Simulation summary

We ran r²SCAN-D4//ωB97X-D3(BJ) on the gas-phase dissociation EtNH2 → NH2CH2CH2 + H (parent molecule: ethylamine) (remark: not checked against measurements) and found that its bond strength (BDE, 0 K) is 4.08 eV.
When HfHF2 → HfHF + F (gas phase) is calculated with B2GP-PLYP-D3(BJ)//ωB97X-D3(BJ) (remark: not checked against measurements), the bond strength (BDE, 0 K) is 7.10 eV.
When BH2F → BHF + H (gas phase) is calculated with r²SCAN-D4//ωB97X-D3(BJ) (remark: not checked against measurements), the bond strength (BDE, 0 K) is 4.23 eV.
We ran r²SCAN-D4//ωB97X-D3(BJ) on the gas-phase dissociation nBu → C2H5 + C2H4 (parent molecule: butyl radical) (remark: not checked against measurements) and found that its bond strength (BDE, 0 K) is 0.98 eV.
When the gas-phase dissociation InMe(NMe2)2 → In(NMe2)2 + CH3 is calculated with ωB97M-V//ωB97X-D3(BJ) (remark: not checked against measurements), the bond strength (BDE, 0 K) is 2.73 eV.
We ran ωB97M-V//ωB97X-D3(BJ) on the gas-phase dissociation 1,3,5-C6H3F3 → C6H2F3 (SMILES Fc1[c]c(F)cc(F)c1) + H (parent molecule: 1,3,5-trifluorobenzene) (remark: not checked against measurements) and found that its bond strength (BDE, 0 K) is 5.11 eV.
When the gas-phase dissociation 4-CF3C6H4NH2 → C6H6N (SMILES Nc1cc[c]cc1) + CF3 (parent molecule: 4-(trifluoromethyl)aniline) is calculated with PBE0-D3(BJ)//ωB97X-D3(BJ) (remark: not checked against measurements), the bond strength (BDE, 0 K) is 4.69 eV.
We ran B2GP-PLYP-D3(BJ)//ωB97X-D3(BJ) on the gas-phase dissociation YMe2(OH) → YMe2 + OH (remark: not checked against measurements) and found that its bond strength (BDE, 0 K) is 5.41 eV.